Computed values

- TiCl4 adsorbate on a clean TaC(100) substrate, undissociated, 0.78 molecules/nm²: vdW-DF2 d_min(Ti_ads-C_surf) 2.00 Å